With PBEsol, we obtain for a (110) thin film of MnTlCs<sub>2</sub>Cl<sub>6</sub> (≈8-Å-thick layer with the outermost Cl substituted by Br, indices in the ordered crystal's lattice basis) a mean distance to the nearest neighbour of 2.666 Å, a height between the outermost atoms of 6.835 Å and a distance from a replaced site to the nearest atom of the rest of the film of 2.454 Å. Calculations on Au<sub>3</sub>AgPd<sub>4</sub>V<sub>4</sub> (space group C2, monoclinic) with r2SCAN (remark: doubtful: it includes the strain energy of another functional's geometry) yield an energy of mixing from VPdAu and VPdAg in the C2/c structure of -1.338 meV/atom.